Calculated properties

titanium aluminide (TiAl) (P4/mmm, No. 123) (L1_0 structure, uniaxial strain normal to (100), lateral lattice fixed) was studied in r²SCAN (remark: run without spin, though a magnetic state lies lower at the highest stress; past the first instability in r2SCAN), where its d_min(Ti–Al) at peak stress (neighbor pairs of the unstrained lattice) equals 2.84 Å and its largest separation of initially neighbouring titanium and aluminum atoms at the highest stress reached equals 3.24 Å.